Simulation summary

[DD-PBE0 on HSE06 geometries] monoclinic HfO₂ (No. 14), Zr–Lu defect pair (ZrHf–LuHf), charge 0, spin 1/2, about C1 symmetry, nucleus: Hf with 7 O at 2.04 to 2.20 Å, 2.11 Å from the atom with the most spin: net spin on the atom (in its Voronoi cell) = -0.015 electrons
[DD-PBE0 on HSE06 geometries] HfZrO4 (Pc), Al on Hf's site next to F on O's site, polar orthorhombic phase, Hf and Zr in alternate (001) planes, charge -1, spin 1/2, on the O site with 2 Hf and 1 Zr at a mean 2.11 Å, about C1 symmetry, nucleus: Zr with 6 O at 2.05 to 2.25 Å and 1 F at 2.56 Å, with the most spin: net spin on the atom (in its Voronoi cell) = 0.479 electrons
[r²SCAN on HSE06 geometries] 4H-SiC, Ag on the Si site (AgSi), 4H polytype, charge 0, spin 3/2, on the hexagonal site of Si, about C3v symmetry, nucleus: Si with 4 C at 1.88 to 1.89 Å, 6.18 Å from the atom with the most spin, mean of 3 alike: net spin on the atom (in its Voronoi cell) = 0.005 electrons
[DD-PBE0 on HSE06 geometries] diamond cubic Si, Mn–Au defect pair (Mnᵢ–Au_Si), charge 0, spin 2, about Cs symmetry, nucleus: Mn with 9 Si at 2.50 to 2.77 Å and 1 Au at 2.54 Å, part of the defect and with the most spin (remark: sensitive to the k-mesh): net spin on the atom (in its Voronoi cell) = 3.699 electrons
[r²SCAN on HSE06 geometries] monoclinic ZrO₂, Ta–La defect pair (TaZr–LaZr), charge -1, spin 1/2, about C1 symmetry, nucleus: O with 3 Zr at 2.09 to 2.36 Å, 1 Ta at 2.23 Å and 1 O at 2.39 Å, 2.23 Å from the atom with the most spin: net spin on the atom (in its Voronoi cell) = 0.033 electrons
[DFT-HSE06] 2H-AlN, Ti–S defect pair (TiAl–SN), charge +1, spin 1/2, about Cs symmetry, nucleus: Ti with 4 N at 1.91 to 2.38 Å and 1 S at 2.36 Å, part of the defect and with the most spin: net spin on the atom (in its Voronoi cell) = 0.839 electrons, net s spin on the atom (in its PAW sphere) = 0.006 electrons, net p spin on the atom (in its PAW sphere) = 0.006 electrons, net d spin on the atom (in its PAW sphere) = 0.780 electrons
[DD-PBE0 on HSE06 geometries] cubic Y₂O₃ (No. 206), Si–Ca defect pair (SiY–CaY), charge -1, spin 1/2, on the Y site with 6 O at a mean 2.28 Å and the Y site with 6 O at a mean 2.28 Å, about C1 symmetry, nucleus: Y with 6 O at 2.22 to 2.68 Å, 3.89 Å from the atom with the most spin (remark: this charge is never the stable one): net spin on the atom (in its Voronoi cell) = 0.209 electrons
[PBEsol on HSE06 geometries] hexagonal La₂O₃, Co on the La site (CoLa), charge 0, spin 2, about Cs symmetry, nucleus: La with 7 O at 2.33 to 2.76 Å, 3.34 Å from the atom with the most spin, mean of 2 alike: net spin on the atom (in its Voronoi cell) = 0.005 electrons
[PBEsol on HSE06 geometries] hafnon (HfSiO₄), vacancy–P defect pair (VHf–PSi), charge 0, spin 1/2, about C1 symmetry, nucleus: P with 4 O at 1.50 to 1.56 Å, part of the defect, 4.4 Å from the atom with the most spin (remark: this charge is never the stable one): net spin on the atom (in its Voronoi cell) = 0.000 electrons
[DFT-HSE06] alpha-quartz SiO2 (P3221), S on O's site next to interstitial H, charge 0, spin 1/2, about C1 symmetry, nucleus: Si with 3 O at 1.60 to 1.61 Å and 1 S at 2.08 Å, 2.91 Å from the atom with the most spin (remark: this charge is never the stable one): net spin on the atom (in its Voronoi cell) = 0.008 electrons, net s spin on the atom (in its PAW sphere) = 0.001 electrons, net p spin on the atom (in its PAW sphere) = 0.002 electrons, net d spin on the atom (in its PAW sphere) = 0.001 electrons
[PBEsol on HSE06 geometries] B4 ZnO, Rh on the Zn site (RhZn), charge +2, spin 1/2, about Cs symmetry, nucleus: Rh with 5 O at 1.89 to 2.05 Å, part of the defect and with the most spin: net spin on the atom (in its Voronoi cell) = 0.563 electrons
[DFT-HSE06] hexagonal GaN, N–P defect pair (Nᵢ–P_N), charge 0, spin 1/2, about Cs symmetry, nucleus: P with 1 N at 1.61 Å and 4 Ga at 2.17 to 2.67 Å, part of the defect and with the most spin: net spin on the atom (in its Voronoi cell) = 0.596 electrons, net s spin on the atom (in its PAW sphere) = 0.013 electrons, net p spin on the atom (in its PAW sphere) = 0.318 electrons, net d spin on the atom (in its PAW sphere) = 0.008 electrons
[r²SCAN on HSE06 geometries] diamond-cubic Ge, substitutional Au (AuGe), at the measured lattice, charge 0, spin 1/2, about Cs symmetry, nucleus: Au with 4 Ge at 2.42 to 2.48 Å, part of the defect, 2.48 Å from the atom with the most spin (remark: sensitive to the k-mesh): net spin on the atom (in its Voronoi cell) = 0.143 electrons
[DFT-HSE06] theta-Al2O3 (C2/m), Hf on Al's site next to Si on Al's site, charge +1, spin 1/2, on the Al site with 4 O at a mean 1.77 Å and the Al site with 6 O at a mean 1.93 Å, about Cs symmetry, nucleus: Al with 6 O at 1.84 to 2.01 Å, 4.38 Å from the atom with the most spin (remark: this charge is never the stable one): net spin on the atom (in its Voronoi cell) = 0.007 electrons, net s spin on the atom (in its PAW sphere) = 0.003 electrons, net p spin on the atom (in its PAW sphere) = 0.003 electrons, net d spin on the atom (in its PAW sphere) = 0.001 electrons
[PBEsol on HSE06 geometries] rutile (TiO₂), Pd on the Ti site (PdTi), charge -1, spin 1/2, about D2h symmetry, nucleus: Pd with 6 O at 2.02 to 2.11 Å, part of the defect and with the most spin: net spin on the atom (in its Voronoi cell) = 0.487 electrons
[PBEsol on HSE06 geometries] ZB InP, P–Mg defect pair (PIn–MgIn), charge 0, spin 1/2, about C1 symmetry, nucleus: P with 1 P at 2.27 Å and 3 In at 2.61 to 2.65 Å, 4.05 Å from the atom with the most spin: net spin on the atom (in its Voronoi cell) = 0.078 electrons